Simulation summary

Within TPSS, Sr2ZrSnO6 (I4/m) (remark: doubtful: it includes the strain energy of another functional's geometry) is found to have an energy relative to the Amm2 structure of -41.83 meV/atom.
Ge3Hf3N8 (#174) ((0001) plane strained biaxially by -3%, remaining dimensions unchanged) was studied in PET-OMat-S+D3(BJ) (machine-learned potential), where its energy relative to the unstrained cell equals 21.84 meV/atom and its mean in-plane stress, positive in tension equals -7.104 GPa.
Within HSE06@PBE, ordered Zn0.5Cd0.5Te (#115) (under 1.5 GPa) is found to have a calculated smallest direct gap of 1.708 eV.
Within r2SCAN, zirconium silicate (ZrSiO4) (#14) is found to have a lowest optical phonon at the zone centre (negative if imaginary) of -97.46 cm⁻¹, a mean electronic relative permittivity of 4.329 and a long-wavelength refractive index (mean over directions) of 2.081. As measured, ZrSiO4 (phase not stated) has an electronic permittivity of 3.8 (refractive index squared). As measured, ZrSiO4 (zircon) has a refractive index of 1.923 (at 589 nm, birefringent).